r2SCAN + spin-orbit coupling predicts that holes in BaSr2As4 [Fdd2] (remark: The undoped crystal's own electrons and holes change the coefficient by 10 μV/K or more up to 10¹⁸ per cm³ at 600 K and up to 10¹⁹ at 900 K, and the second set's often at heavier doping and lower temperature too. Those values, of which some even have their sign reversed, hang on the gap, and on giving electrons and holes the same relaxation time. r2SCAN usually makes a gap too narrow. HSE06 gives these bands a gap of 1.11 eV) has a 300 K Seebeck coefficient when doped to 1e+18 carriers per cubic centimeter of 653 μV/K, a 300 K Seebeck coefficient when doped to 1e+19 carriers per cubic centimeter of 455 μV/K, a 300 K Seebeck coefficient when doped to 1e+20 carriers per cubic centimeter of 259 μV/K and a 300 K Seebeck coefficient when doped to 1e+21 carriers per cubic centimeter of 87 μV/K.
HSE06 + spin-orbit coupling gives p-type carriers in Ca₂PO₃N [No. 62] a 300 K Seebeck coefficient when doped to 1e+18 carriers per cubic centimeter of 585 μV/K, a 300 K Seebeck coefficient when doped to 1e+19 carriers per cubic centimeter of 388 μV/K, a 300 K Seebeck coefficient when doped to 1e+20 carriers per cubic centimeter of 194 μV/K and a 300 K Seebeck coefficient when doped to 1e+21 carriers per cubic centimeter of 56 μV/K.